Simulation summary

HSE06 predicts that chalcopyrite CdSnAs2 (I-42d) has a computed widest DOS gap near the Fermi level EF of 0.210 eV and a computed E_gap (HOMO-LUMO) of 0.210 eV. In experiments on it, the band gap is 0.26 eV (chalcopyrite, 0 K).

rVV10 predicts that a sheet of Cu2TiTe3 (P21/m) (1 layer) has a cleaving energy of 0.41 J m⁻².

HISS gives the (101) surface of BaMn2Ge2 (I4/mmm) (3.8 Å film) a computed band gap Eg of 0.00 eV.

r²SCAN+D4 gives CaSr₂AsPO₈ (R3m) (remark: doubtful: it includes the strain energy of another functional's geometry) a ΔE_mix vs. R-3m Sr₂CaP₂O₈ and R-3m Sr₂CaAs₂O₈ of 9.857 meV/atom.